Calculated properties

Calculations on the Se_N substitutional at an N dangling-bond site with two Ga and one Al neighbour, near a SiO2/polar-face Al0.25Ga0.75N interface (1.1 Å into the Al0.25Ga0.75N from interface 2, the N face, (000-1), of Al0.25Ga0.75N against SiO2) with DFT-HSE06 (remark: one site in one model; one charge is only metastable; its depth differs with its charge; this method missed its lab check) yield an E_t − E_v (+2/+1), Al0.25Ga0.75N of -0.04 eV.